Sr6Pd2Au(10-11) surface (No. 162), top layer Sr, then Sr and Pd; DFT-r2SCAN; vertical relaxation of surface strontium (negative towards the centre of the slab) -0.16 Å
CaMg2N2 (P-3m1), (0001) surface, ending in Mg over N, from the bulk band edges; DFT-r2SCAN; valence band maximum below the vacuum level 3.2 eV
Zr3CoNiIrAl3(11-21) surface (No. 174), top layer NiAl, then Zr and, on the other side, top layer CoIr, then 2 Zr; DFT-r2SCAN; γ_avg 1.97 J m-2; mean surface stress (f_xx + f_yy)/2 (tension positive) 1.8 N/m
wollastonite (CaSiO3) (No. 2), Er-for-Ca substitution (Er_Ca), site 2i at 0.03 0.25 0.01, in the growth that favours it most; r2SCAN with HSE06 band edges; ΔH_f (E_F = E_VBM + E_g/2) -0.75 eV
Nb3Te0.25Sb0.75 (Pm-3n), random alloy; DFT-r2SCAN; heat of formation -0.3 eV atom⁻¹
ordered Mg0.5Cd0.5Te(0 0 1) surface (No. 122), top layer Mg (out of MgCd), then 2 Te, from the bulk band edges; r2SCAN+rVV10; conduction band minimum below the vacuum level 4.7 eV
Hf3SiO8 (I-42m), F on O's site, site 8i at 0.19 0.19 0.16; r2SCAN with HSE06 band edges (remark: further charges may be stable); ZPL (h⁺ capture at q = 0) 5.43 eV; relaxation energy E_rel (hole capture, initial charge 0) 1.05 eV; avg. phonon energy (h⁺ capture at q = 0) 66 meV; crossing-point barrier for nonradiative multiphonon hole capture by the center in charge state 0 4.54 eV; vertical emission energy for radiative hole capture by the 0 state 4.38 eV; emission FWHM at 300 K for hole capture in charge state 0 0.67 eV
Ba3Al2Si2(0 0 1) surface (No. 71), top layer Ba, then Si; DFT-r2SCAN; half the trace of the surface stress tensor (tensile positive) 1.0 N/m
Mg2B24C (P-4n2), C vacancy; DFT-HSE06; (+2/+1) double donor level above the valence band 0.85 eV; (+2/+1) double donor level below the conduction band 2.54 eV; (−3/−4) transition level above the valence band 3.22 eV; (−3/−4) transition level below the conduction band 0.17 eV
Mg6TiO8 (No. 225), H at an interstitial site (H_i); r2SCAN with HSE06 band edges; (+1/0) donor level above the valence band 4.60 eV; (+1/0) donor level below the conduction band 0.87 eV
chalcopyrite CuAlTe2(1 0 1) surface, top layer Te, then Al, from the bulk band edges; DFT-HSE06; conduction band minimum below the vacuum level 3.1 eV
Ti3SiC(0 0 1) surface (No. 63), top layer Ti, then C; DFT-r2SCAN; vacuum work function 3.7 eV
Ni (Fm-3m), B migration by the interstitial mechanism, fcc; DFT-r2SCAN; 3D migration barrier 1.47 eV
PuSn3(1 1 0) surface (No. 221), top layer 2 Sn, then PuSn; DFT-r2SCAN; vacuum work function 4.3 eV
hexagonal La2O3 (No. 164), Hf-for-La substitution (Hf_La); DFT-HSE06 (remark: a level of Hf_La(0) may be missing); metastable (+1/0) donor level above the valence band 4.91 eV; metastable (+1/0) donor level below the conduction band 0.40 eV; metastable (0/−1) acceptor level above the valence band 4.88 eV; metastable (0/−1) acceptor level below the conduction band 0.43 eV
L12 ScAl3(1 1 1) surface, top layer ScAl3, then ScAl3; DFT-r2SCAN; vertical relaxation of surface scandium (negative towards the centre of the slab) -0.04 Å; vertical relaxation of surface aluminum (negative towards the centre of the slab) 0.14 Å
C6H5Cl2NaO4S (P21/c), Cl vacancy; DD-RSH-CAM; (+1/0) donor level above the valence band 0.45 eV; (+1/0) donor level below the conduction band 6.26 eV; (0/−1) acceptor level above the valence band 4.92 eV; (0/−1) acceptor level below the conduction band 1.80 eV
La2Si2O7(3 1 -1) surface (No. 12), top layer Si, then LaO, from the bulk band edges; DFT-r2SCAN; valence band maximum below the vacuum level 6.0 eV
cubic Y2O3 (No. 206), F–vacancy defect pair (F_O–V_Y); DFT-HSE06 (remark: the host may rearrange around F_O–v_Y(+2); the host may rearrange around v_Y(+1)); E_b for (F_O-V_Y) (q = +2) from F_O (q = +1) + V_Y (q = +1) (positive = bound) 0.70 eV
β-Ge3N4, C-for-N substitution (C_N), site 6h at 0.33 0.3 0.25; r2SCAN with HSE06 band edges; ZPL (h⁺ capture at q = -1) 1.89 eV; relaxation energy E_rel (hole capture, initial charge -1) 0.65 eV; avg. phonon energy (h⁺ capture at q = -1) 62 meV; lower-bound Huang-Rhys factor for capture of a hole by the defect with charge -1 10.5; crossing-point barrier for nonradiative multiphonon hole capture by the center in charge state -1 0.60 eV; vertical emission energy for radiative hole capture by the -1 state 1.24 eV
mullite-type Al5O6(BO3), neutral O-site vacancy (V_O), site 8b at 0.24 0.19 0.48, O-rich; DFT-r2SCAN; unrelaxed defect formation energy 7.17 eV; change in total magnetic moment 0.0 μ_B
NaTa3O8 (No. 72), Na on the Ta site (Na_Ta), site 8j at 0.24 0.26 0; r2SCAN with HSE06 band edges; 0–0 transition energy for electron capture starting from charge state 0 2.46 eV; Franck–Condon relaxation energy on electron trapping by the 0 charge state 0.99 eV; average phonon energy ⟨ħω⟩ for electron trapping at a defect of charge 0 74 meV; lower-bound Huang-Rhys factor for capture of an electron by the defect with charge 0 13.4; classical barrier for nonradiative electron capture in the 0 charge state 0.56 eV; luminescence peak if a centre of charge 0 captures an electron radiatively 1.48 eV
DyPdGa2(1 1 0) surface (No. 63), top layer Dy, then Pd; DFT-r2SCAN; vertical relaxation of surface dysprosium (negative towards the centre of the slab) -0.25 Å
c-BN, Si–vacancy defect pair (Si_B–V_B); DFT-HSE06; E_b for (Si_B-V_B) (q = +1) from Si_B (q = +1) + V_B (q = 0) (positive = bound) 0.30 eV; E_b for (Si_B-V_B) (q = 0) from Si_B (q = +1) + V_B (q = -1) (positive = bound) 1.40 eV; E_b for (Si_B-V_B) (q = -1) from Si_B (q = +1) + V_B (q = -2) (positive = bound) 2.14 eV